{"compound": "niobium oxide dibromide", "space_group": "C2", "system": "temp. 600 K", "method": "r²SCAN+rVV10", "median group velocity of heat-carrying phonons along the direction of lowest thermal conductivity [km s⁻¹]": 1.4, "median lifetime of the phonons responsible for heat conduction along the hardest heat-flow direction [ps]": 16}